Simulation summary

Q: What does r2SCAN give for an O atom (of a hydroxyl; neighbours Ga at 1.91 Å (which has 4 O), Zn at 2.02 Å (4 O), In at 2.53 Å (5 O); H at 0.975 Å; 0.98 Å from the defect) at interstitial H (charge +1; as a hydroxyl; nearest metals Ga at 2.4 Å, Zn at 2.5 Å, Ga at 2.9 Å, In at 3.0 Å and In at 3.0 Å) in amorphous 1:3:2 indium-gallium-zinc oxide (remark: not checked against measurements; a learned potential made the glass; without the cell's charged background, about 0.2 eV higher per unit of positive charge; with the core hole its sign may differ)?
A: The initial-state O 1s core-level shift (CLS) from the mean O binding energy in the defect-free film is 1.24 eV and the defect-induced initial-state shift in the O 1s binding energy of the same atom is 2.05 eV.